DFT results

Compound  Space group  Theory  Remark  Result
InOSr3  C2/m, No. 12  r2SCAN+rVV10  -  spectral width of the indefinite-permittivity range 0.00 eV; average interband dielectric loss factor ε″ over the 800–2500 nm band 23
Pt5Ru3  P4/mmm, No. 123  DFT-r2SCAN  -  orbital-resolved DOS at EF for Ru 4d (eV⁻¹ per Ru atom) 1.65; orbital-resolved DOS at EF for Pt 5d (eV⁻¹ per Pt atom) 0.84
AgBTi  P-3m1, No. 164  DFT-r2SCAN  metallic, and in good metals electrons carry most of the heat  K/G 1.74; longitudinal sound velocity 5.91 km/s; transverse sound velocity 3.37 km/s; average sound velocity 3.75 km/s; Debye temperature TD 473 K; minimum lattice contribution to the thermal conductivity 1.3 W/(m·K)
CeCoF8Li2  Cmmm, No. 65  r2SCAN+U shifted to the HSE06 gap  -  n(0) 1.60; ion-clamped dielectric constant 2.56; n(589 nm) 1.70; long-wavelength refractive-index anisotropy 0.162; birefringence (λ = 589 nm) 0.356; direct absorption edge (α = 1 μm⁻¹) 2.30 eV
Nb2SSe3  P3m1, No. 156  r2SCAN+rVV10  -  unscreened Drude plasma energy 1.57 eV; lowest principal unscreened plasma frequency 1.24 eV; lowest plasmon energy 0.47 eV; transparency window width above the plasmon energy 0.50 eV; solar absorptance αs (opaque) 66 %; luminous transmittance T_lum for a 10 nm thin film 47 %
Pd12PtCu6  R-3  DFT-r2SCAN  -  ρλ figure of merit along the worst transport axis 15.0 ×10⁻¹⁶ Ω m²
H2Ni3O10RaV2  R-3m, No. 166  DFT-HSE06  -  largest absolute integrated magnetization in any Ni atomic sphere 1.69 μ_B
FeRbTe2  C2/c, No. 15  DFT-r2SCAN  -  avg. spin mag. moment per Fe (own + induced) 4.03 μ_B